First-principles data

1. V2Ta4N3 in C2/m, monoclinic: PBEsol formation energy -1.04 eV atom⁻¹